* Sr6GeO8 (space group Fm-3m): PBEsol directionally averaged hole effective mass (harmonic mean) 1.250 m0, Hill shear modulus 57.47 GPa, Hill-averaged Young's modulus 143.8 GPa, elastic stiffness constant C11 183.3 GPa, elastic stiffness constant C12 52.99 GPa
* PdAg (space group Fd-3m): PBEsol+DMFT largest persistent d-electron local moment in the paramagnet 0.034 Bohr magnetons, instantaneous d-shell moment (maximum over sites) 0.614 Bohr magnetons, quasiparticle mass enhancement 1.055